Computed values

Task: estimate the GGA-PBE result for the (001) surface of rutile HfO2 (P42/mnm) (6.4 Å film) (remark: doubtful: it includes the strain energy of another functional's geometry).
Answer: surface formation energy 1.53 J/m2

Task: estimate the PBE+U result for a (100)-oriented InCu3O2 surface (P2) (9.1 Å slab) (remark: doubtful: it includes the strain energy of another functional's geometry).
Answer: surface formation energy 0.47 J/m2

Task: estimate the GGA-PBEsol result for the (010) surface of AuAl (P21/m) (8.7 Å film) (remark: doubtful: it includes the strain energy of another functional's geometry).
Answer: surface formation energy 1.21 J/m2

Task: estimate the SevenNet-l3i5 (machine-learned potential) result for the (010) surface of Ga4As3Sb (Cm) (10.2 Å film).
Answer: surface formation energy 0.45 J/m2

Task: estimate the GGA-PBEsol result for a (111)-oriented cuprite-type Ag2O surface (13.6 Å slab).
Answer: surface formation energy 0.60 J/m2

Task: estimate the SevenNet-0 (machine-learned potential) result for the (100) surface of Zn5S3Te2 (C2) (8.9 Å film).
Answer: surface formation energy 0.51 J/m2

Q: What does GGA-PBEsol give for a (010)-oriented BaAg2TiSe4 surface (I222) (11.2 Å slab)?
A: The surface formation energy is 0.20 J/m2.

Q: What does GGA-PBE give for a (001)-oriented m-ZrO2 surface (7.8 Å slab) (remark: doubtful: it includes the strain energy of another functional's geometry)?
A: The surface formation energy is 1.14 J/m2.
When ZrO2 (monoclinic, P21/c) is measured, the mean surface energy is 3.4 J/m² (surface enthalpy, anhydrous surface, averaged over facets, calorimetry on nanoparticles).

Q: What does GGA-PBE give for the (101) surface of PtS (P42/mmc) (18.3 Å film)?
A: The surface formation energy is 0.75 J/m2.

Q: What does r²SCAN give for a (11-20)-oriented wurtzite AlAs surface (12.0 Å slab) (remark: doubtful: it includes the strain energy of another functional's geometry)?
A: The surface formation energy is 0.78 J/m2.

Q: What does r²SCAN give for a (001)-oriented CoWP surface (Pnma) (10.0 Å slab) (remark: doubtful: it includes the strain energy of another functional's geometry)?
A: The surface formation energy is 2.53 J/m2.

Task: estimate the GGA-PBE result for the (100) surface of Pt2GeSi (Pmma) (7.3 Å film) (remark: doubtful: it includes the strain energy of another functional's geometry).
Answer: surface formation energy 0.58 J/m2

Task: estimate the MACE-MPA-0 (machine-learned potential) result for a (10-10)-oriented Ti2CrN3 surface (P-3m1) (5.1 Å slab).
Answer: surface formation energy 2.38 J/m2

Task: estimate the GGA-PBE result for a (010)-oriented CoB surface (Cmcm) (14.3 Å slab) (remark: doubtful: it includes the strain energy of another functional's geometry).
Answer: surface formation energy 2.50 J/m2

Task: estimate the LDA result for a (110)-oriented ZrSnS4 surface (Imma) (7.6 Å slab).
Answer: surface formation energy 0.51 J/m2

Q: What does SCAN give for a (11-20)-oriented CdZnNBr surface (R3m) (3.5 Å slab) (remark: doubtful: it includes the strain energy of another functional's geometry)?
A: The surface formation energy is 0.41 J/m2.

Q: What does LDA give for a (100)-oriented WTiO4 surface (I-4m2) (5.9 Å slab) (remark: doubtful: it includes the strain energy of another functional's geometry)?
A: The surface formation energy is 1.83 J/m2.

Task: estimate the r²SCAN+SOC result for a (100)-oriented BaZn2P2 surface (I4/mmm) (4.0 Å slab) (remark: doubtful: it includes the strain energy of another functional's geometry).
Answer: surface formation energy 0.66 J/m2

Q: What does optB86b-vdW give for a (100)-oriented K2Au3 surface (Immm) (4.8 Å slab) (remark: doubtful: it includes the strain energy of another functional's geometry)?
A: The surface formation energy is 0.52 J/m2.

Q: What does PET-OMat-S (machine-learned potential) give for a (001)-oriented B20 MnSi surface (6.8 Å slab)?
A: The surface formation energy is 2.06 J/m2.

Q: What does GGA-PBEsol give for a (010)-oriented Pb3SSe2 surface (Immm) (6.0 Å slab)?
A: The surface formation energy is 0.18 J/m2.

Q: What does LDA give for a (001)-oriented Al4SiO8 surface (C2/m) (14.8 Å slab) (remark: doubtful: it includes the strain energy of another functional's geometry)?
A: The surface formation energy is 2.42 J/m2.

Task: estimate the GGA-PBEsol result for a (110)-oriented CoAl7 surface (P2/m) (9.6 Å slab).
Answer: surface formation energy 0.78 J/m2

Task: estimate the MACE-MPA-0+D3(BJ) (machine-learned potential) result for a (11-20)-oriented ordered In0.2Ga0.8P0.6As0.4 surface (R3m) (4.0 Å slab).
Answer: surface formation energy 0.75 J/m2